1. Pd4Cu5Au2 [C2/m]: r2SCAN calculated bandgap 0.00 eV
2. orthorhombic dimolybdenum nitride [Pbcn]: r2SCAN single-crystal elastic constant C44 127 GPa, single-crystal elastic constant C55 156 GPa, single-crystal elastic constant C66 160 GPa
3. monoclinic PtS6V2 [C2/m]: r2SCAN+rVV10 (remark: metallic, and in good metals electrons carry most of the heat) K/μ 1.78, longitudinal elastic wave velocity (vl) 4.14 km s⁻¹, transverse wave speed cT 2.35 km s⁻¹, mean acoustic wave velocity 2.61 km s⁻¹, ΘD 299 K, minimum lattice contribution to the thermal conductivity 0.73 W/mK
4. tetragonal AgGa3La2Pt4 [P-4m2]: r2SCAN lanthanum 5d density of states at the Fermi energy per eV per lanthanum atom 0.53, lanthanum 4f density of states at the Fermi energy per eV per lanthanum atom 0.081, platinum 5d density of states at the Fermi energy per eV per platinum atom 0.20, silver 4d density of states at the Fermi energy per eV per silver atom 0.052, gallium 4s density of states at the Fermi energy per eV per gallium atom 0.059, gallium 4p density of states at the Fermi energy per eV per gallium atom 0.38
5. Ca2Ga2Sn [Cmmm]: r2SCAN atomic volume 23.8 Å3/atom
6. orthorhombic AgGa2Zn [Pmna]: r2SCAN silver 4d occupation number per atom 9.8, DOS-weighted average of E − EF over occupied Ag 4d states -5.50 eV, zinc 3d occupation number per atom 10, DOS-weighted average of E − EF over occupied Zn 3d states -7.84 eV, gallium 4s occupation number per atom 1.3, DOS-weighted average of E − EF over occupied Ga 4s states -6.17 eV
7. BaEu(CN2)Br2 [Cm]: r2SCAN energy above the convex hull 25 meV per atom, cohesion energy 5.04 eV atom⁻¹, crystal density 4.72 g/cm³
8. orthorhombic CoHfNiPt [Pmmm]: r2SCAN elastic shear modulus 114 GPa, elastic modulus (E) 290 GPa, Poisson ratio (ν) 0.27, crystal density 14.7 g/cm³, bulk modulus −V(∂P/∂V) 210 GPa, universal elastic anisotropy (AU) 0.35